Calculated properties

CsYHgF6 (space group P312), +1% uniaxial strain along [0001] | HSE06 | theoretical minimum direct band gap: 5.429 eV
ordered SnS0.25Se0.25Te0.5 (space group R3m, No. 160), (11-20)-plane biaxial strain: +1.2% | PBEsol | theoretical Eg: 0.00 eV